Simulation summary

Crystal	Space group	System	Theory	Largest displacement magnitude among host-lattice atoms [angstrom]
InCoSb	F-43m	neutral In interstitial, 24-atom cell	r2SCAN	2.270